Calculated properties

Q: What does PBE0@PBE give for ZnSe (zinc(II) selenide)?
A: The calculated smallest direct gap is 3.096 eV.
Measurements on ZnSe (F-43m) find a band gap of 2.58 eV (298 K, direct).

Q: What does HSEsol give for Mg2ZrTiS6 (R3) (-3% uniaxial strain along [11-20])?
A: The calculated smallest direct gap is 2.155 eV.

Task: estimate the PBE0@PBE result for monoclinic ZrCl4 (zirconium(IV) chloride) (P2/c) (-1.5% axial strain in the [010] direction).
Answer: calculated smallest direct gap 5.912 eV

Task: estimate the HSE06@PBE result for monoclinic AlIn5P6 (Cm) (-1% axial strain in the [001] direction).
Answer: calculated smallest direct gap 1.697 eV